Relaxed structures from a DFT study of these cases:
- bulk monoclinic (P21/c) Hf0.5Zr0.5O2; ordered alloy, clamped to the polar phase's lattice in its (001) plane, twofold axis a along the polar phase's long axis
- bulk rock-salt TaN; stress-free
- a shorted capacitor of monoclinic (P21/c) Hf0.5Zr0.5O2 (001) between Ta-ended TaN(111) electrodes; 8 cation planes thick, ordered alloy, clamped to the polar phase's lattice, twofold axis a along the polar phase's long axis, rock-salt TaN strained to fit the film, abrupt single-domain model

They can include metastable forms, forms that only their symmetry keeps from distorting, and reference structures, such as a clean host or a free molecule. Many lattices were held, and may come from another functional. Learned potentials proposed many of the starting structures, and made any amorphous part.

A periodic stack of film and electrode (24 Hf, 30 N, 96 O, 40 Ta and 24 Zr atoms), relaxed in r2SCAN+rVV10 with its third lattice vector free:
214
Lattice="5.2453 0 0 0.0046 15.1053 0 -1.5784 -6.9781 31.2686" pbc="T T T"
Zr 2.785 12.361 0.005
Zr 2.662 7.298 0.222
O 1.49 9.023 0.448
O 1.723 4.046 0.485
O 3.854 0.815 0.978
O 1.136 1.239 1.137
O 3.945 10.858 1.15
O 3.914 5.834 1.275
O 1.263 11.471 1.287
O 1.199 6.343 1.404
O 3.548 8.215 1.871
O 3.341 13.22 1.985
Zr 2.378 -0.137 2.23
O 3.308 2.964 2.227
Zr 2.336 9.87 2.275
Zr 2.354 4.71 2.402
Hf 4.983 1.948 2.623
Hf 4.931 12.08 2.652
Hf 4.962 6.988 2.795
O 0.717 13.844 2.779
O 0.648 3.719 2.955
O 0.861 8.668 3.053
O 3.842 0.436 3.627
O 3.822 10.508 3.701
O 1.311 0.962 3.82
O 3.832 5.447 3.808
O 1.261 11.033 3.855
O 1.271 5.943 3.967
O 4.272 7.791 4.622
O 4.378 12.797 4.577
O 4.476 2.603 4.738
Hf 0.154 -0.564 4.812
Hf 0.131 4.404 4.946
Hf 0.156 9.495 4.882
Zr 2.785 1.605 5.26
Zr 2.778 11.663 5.263
Zr 2.755 6.595 5.363
O 1.753 13.429 5.442
O 1.828 3.382 5.495
O 1.674 8.326 5.607
O 3.936 0.034 6.234
O 3.922 10.103 6.296
O 1.172 0.571 6.429
O 3.929 5.049 6.368
O 1.184 10.641 6.466
O 1.171 5.567 6.553
O 3.371 12.376 7.202
O 3.299 2.235 7.301
O 3.38 7.324 7.292
Zr 2.332 -0.979 7.425
Zr 2.334 4.018 7.532
Zr 2.319 9.071 7.497
Hf -0.283 1.184 7.859
Hf -0.293 11.253 7.879
Hf -0.288 6.196 7.959
O 0.67 2.961 8.099
O 0.738 13.006 8.074
O 0.746 7.937 8.187
O 3.82 -0.349 8.836
O 3.829 9.705 8.901
O 1.281 0.173 9.025
O 3.813 4.657 8.952
O 1.274 5.179 9.141
O 1.27 10.231 9.074
O 4.352 11.998 9.789
O 4.423 1.869 9.878
O 4.361 6.929 9.901
Hf 0.137 -1.366 10.018
Hf 0.131 3.645 10.118
Hf 0.145 8.683 10.096
Zr 2.76 0.812 10.446
Zr 2.779 10.864 10.478
Zr 2.762 5.81 10.551
O 1.795 2.595 10.675
O 1.718 12.611 10.684
O 1.726 7.56 10.774
O 3.923 -0.738 11.424
O 3.921 4.259 11.548
O 3.914 9.294 11.509
O 1.165 -0.219 11.61
O 1.157 4.796 11.743
O 1.176 9.833 11.68
O 3.423 11.608 12.369
O 3.265 1.448 12.482
O 3.347 6.508 12.533
Zr 2.337 -1.766 12.614
Zr 2.308 3.226 12.716
Zr 2.32 8.274 12.711
Hf -0.283 0.425 13.031
Hf -0.303 10.44 13.094
O 0.618 2.226 13.239
Hf -0.305 5.395 13.165
O 0.821 -2.961 13.355
O 0.722 7.138 13.4
O 3.822 -1.115 14.012
O 3.837 8.901 14.12
O 1.261 -0.618 14.17
O 3.783 3.868 14.156
O 1.252 4.393 14.349
O 1.277 9.427 14.275
O 4.239 11.266 14.925
O 4.445 1.11 15.022
Hf 0.133 -2.159 15.183
O 4.382 6.091 15.197
Hf 0.169 7.855 15.324
Hf 0.112 2.88 15.353
Zr 2.741 0.118 15.576
Zr 2.717 4.966 15.746
Zr 2.764 10.064 15.702
O 1.786 1.863 15.751
O 1.758 6.714 15.992
O 1.547 -3.386 16.106
O 3.896 -1.515 16.575
O 1.181 -1.006 16.703
O 3.837 8.463 16.69
O 3.959 3.59 16.839
O 1.156 9.076 16.827
O 1.242 4.014 16.999
O 3.372 0.783 17.493
O 3.609 10.91 17.53
Zr 2.432 -2.47 17.756
Zr 2.315 7.573 17.974
Hf -0.282 -0.31 18.079
Zr 2.381 2.503 18.086
Hf -0.162 4.991 18.193
O 3.142 5.71 18.241
Hf -0.409 9.449 18.263
O 0.69 1.397 18.443
O 0.319 6.986 18.357
O 4.075 -1.952 19.238
O 1.625 -0.922 19.166
O 1.507 -3.483 19.402
O 1.408 8.927 19.445
Ta 3.056 5.677 20.436
Ta 0.551 1.3 20.496
Ta 0.51 7.194 20.499
Ta 3.198 -0.427 20.61
Ta 3.294 -3.437 20.671
Ta 0.64 -1.953 20.674
Ta 3.165 8.737 20.667
Ta 0.532 4.201 20.789
Ta 0.641 10.27 20.837
Ta 3.158 2.694 20.874
N 4.121 1.002 21.833
N 4.049 7.171 21.828
N -1.09 -1.897 21.899
N 1.35 -0.333 21.936
N 4.031 4.37 21.931
N 4.107 -4.893 21.981
N 1.384 5.822 22.014
N 1.422 -3.326 22.122
N 1.344 2.596 22.095
N 1.281 8.668 22.098
Ta -0.547 2.601 23.24
Ta 2.338 4.219 23.225
Ta 2.446 -1.782 23.299
Ta -0.485 -0.381 23.341
Ta 2.391 1.154 23.279
Ta -0.445 5.773 23.328
Ta 2.402 7.319 23.329
Ta 2.383 -4.902 23.378
Ta -0.499 -3.391 23.428
Ta -0.537 8.67 23.398
N 0.586 -1.851 24.449
N 0.496 4.16 24.36
N 0.546 1.176 24.455
N 0.539 -4.91 24.555
N 0.58 7.251 24.575
N 2.981 2.76 24.693
N 2.942 5.704 24.67
N 2.972 -3.325 24.793
N 2.932 -0.298 24.797
N 3.026 8.795 24.888
Ta -1.229 1.24 25.82
Ta -1.185 4.286 25.849
Ta -1.242 -1.769 25.906
Ta 1.071 -0.368 25.948
Ta 1.135 2.752 25.87
Ta 1.121 5.637 25.918
Ta -1.277 7.181 25.919
Ta -1.18 -4.75 26.006
Ta 1.127 -3.303 25.968
Ta 1.185 8.734 26.021
N 2.096 1.175 27.126
N 2.243 4.288 27.148
N 2.174 -4.747 27.15
N 2.139 7.133 27.233
N 2.168 -1.817 27.311
N -0.637 -0.253 27.348
N -0.59 2.743 27.265
N -0.509 8.585 27.315
N -0.604 -3.152 27.413
N -0.526 5.785 27.419
Ta 0.36 -4.844 28.371
Ta 2.881 2.685 28.409
Ta 2.986 -6.351 28.457
Ta 0.32 -1.724 28.638
Ta 2.877 -0.197 28.573
Ta 0.224 1.287 28.576
Ta 0.358 4.219 28.58
Ta 2.967 -3.451 28.749
Ta 3.012 5.761 28.747
Ta 0.466 7.279 28.811
O 2.01 1.333 29.845
O 2.114 4.028 29.802
O -0.558 -0.198 30.008
O 1.892 -1.228 30.081
O 2.827 -3.547 30.803
O 3.203 5.969 30.89
Hf -1.314 3.507 30.983
O 0.381 7.246 31.006
Hf -1.562 7.964 31.053
Zr 1.136 -4.652 31.159
Hf -1.447 -1.84 31.168
